Within DFT-r2SCAN, BaSnGe₃O₉ (P6̄c2, #188) is found to have a centre of the most intense infrared absorption band of 782 cm⁻¹, a band strength A of the most intense IR absorption of 2082 km/mol, a total IR intensity of 8538 km/mol and a highest LO frequency of the IR-active modes of 911 cm⁻¹.